Computed values

- AgCu9 (P4/m): DFT (PBEsol) E_f 0.0 eV per atom
- Hf₃ZrC₂N₂(010) slab (#12), slab thickness = 8.1 Å: TM calculated energy gap 0.0 eV
- AlSe (P63mc), sheet, 1 layer: HSE06@PBE calculated energy gap 2.7 eV
- V2CS2 (R-3m): r²SCAN+D3(BJ) mean density of states in a window of roughly ±0.4 eV centred on E_F 0.357 states/eV per atom
- NbNi₉Si₂ (#123), Ag substituting for Ni (Ag_Ni) (site 1 of 4), 1 in every 36 substituted: MS-B86bl (remark: doubtful: it includes the strain energy of another functional's geometry) energy of substitution 2.3 eV
- BaPd2Au (R-3m), (10-10) surface, 4.0 Å film: r²SCAN+SOC workfunction 3.2 eV
- Zn₃Se₂Te(101̄0) slab (#186), slab thickness = 10.6 Å: DFT (PBEsol) calculated lowest direct bandgap 1.231 eV
- HfRhSi(001) slab (#62), slab thickness = 11.1 Å: r²SCAN+SOC workfunction 3.8 eV
- Ca3Cu2Ni2As4 (P-3m1), La substituting for Ca (next to 6 As and 6 Cu), 1 in 9: hybrid DFT (HSE06) mean density of states in a window of roughly ±0.4 eV centred on E_F 0.259 states/eV per atom
- Ge₂Si (#157), neutral Si vacancy (V_Si), supercell size: 36 atoms: DFT (r2SCAN) (remark: doubtful) total spin magnetic moment of the cell 0.499 Bohr magnetons, largest local spin magnetic moment μ_spin 0.145 Bohr magnetons
- Ti₃Pd₇ (#12): PET-OMAD-S (machine-learned potential) incompressibility 182 GPa
- Mg2Cd2Se3Te (R3m): MACE-MPA-0+D3(BJ) (machine-learned potential) incompressibility 44 GPa
- Zr₃SiO₈ (#121), F substituting for O (F_O) (4-fold site), 1 in every 32 substituted: DFT (r2SCAN) energy of substitution 1.8 eV
- Ca₂HgBr₆ (#12): r²SCAN+D3(BJ)-ATM effective mass of electrons 0.46 m₀
- Ba₂IrO₆ (#225): DFT (LDA) (remark: doubtful: it includes the strain energy of another functional's geometry) E_f -1.9 eV per atom
- Ba₂UMnO₆ (#225), neutral U antisite on the Mn site (U_Mn), supercell size: 40 atoms: ωB97X (remark: doubtful) calculated widest band gap in the vicinity of the Fermi level 6.056 eV
- LaTa₄O₁₂ (#229): r²SCAN+SOC mean density of states in a window of roughly ±0.4 eV centred on E_F 0.379 states/eV per atom
- Ti3Al3Si2C4 (P-3m1), neutral Al-on-Si antisite, 48-atom cell: DFT (PBEsol) mean density of states in a window of roughly ±0.4 eV centred on E_F 0.297 states/eV per atom
- BeCN₂ (#119): DFT (r2SCAN) unit-cell edge length a 2.970 Å, c lattice constant 8.571 Å
- Sr3GaO (Pm-3m): OFR2 volume per atom 26 Å³ per atom
- Rh₃AuZn₄ (#47), Ni substituting for Zn (Ni_Zn) (next to 4 Au and 4 Rh), 1 in every 16 substituted: r²SCAN+rVV10 mean density of states in a window of roughly ±0.4 eV centred on E_F 0.434 states/eV per atom
- KLiO(001) slab (#64), slab thickness = 6.4 Å: DFT (r2SCAN) calculated lowest direct bandgap 2.337 eV
- LiLaAg₂P₂ (#164): PET-OMAD-S (machine-learned potential) shear modulus (VRH average) 23.79 GPa, polycrystalline Young's modulus (Hill) 64.75 GPa, stiffness matrix element C11 157.8 GPa, stiffness matrix element C12 59.54 GPa, stiffness matrix element C13 40.61 GPa, stiffness matrix element C33 114.9 GPa
- GaAl₃N₄ (#9), neutral N vacancy (V_N) (site 4 of 4), 32-atom simulation cell, with respect to the elemental phases: hybrid DFT (HSE06) (remark: doubtful: it includes the strain energy of another functional's geometry) E_form 5.3 eV